magnesium monoxide, (0 0 1) facet, t_film = 10.5 Å; DFT (r2SCAN); γ_surf: 1.10 J/m² [experimental value: surface energy 1.2 J/m² ((001) face, extrapolated to 0 K, cleavage or contact angle)]